Calculated properties

polar orthorhombic ZrO₂ (space group 29) with cation-site Nd at 6.25% and compensating O vacancies on 1.56% of the O sublattice, stress-free, one Zr₃₀Nd₂O₆₃ SQS, homogeneous ferroelectric reversal, oxygen shifting across the cation planes via the Pbcm phase by HSE06 on r2SCAN+rVV10 geometries (remark: not checked against measurements) => energy barrier to polarisation reversal, ΔE_b 154.6 meV per formula unit